Within r²SCAN-D4//ωB97X-D3(BJ), the gas-phase dissociation Nb(iPr)F₄ → NbF₄ + iPr (remark: not checked against measurements) is found to have a bond dissociation energy at 0 K of 2.09 eV.
the gas-phase dissociation MnCpF → MnF + Cp was studied in CCSD(T)//ωB97X-D3(BJ) (remark: not checked against measurements), where its bond dissociation energy at 0 K equals 3.39 eV.